| formula | symmetry | case | functional | calculated energy gap [eV] | experiment |
|---|---|---|---|---|---|
| ZrSi$_{2}$CGe$_{2}$ | Imm2 | - | TPSS | 0.00 | - |
| ordered GaAs$_{0.5}$P$_{0.5}$ | P-4m2 | 3 + 3 superlattice | r²SCAN | 1.56 | GaAs0.5P0.5 (alloy, F-43m): band gap 2.05 eV |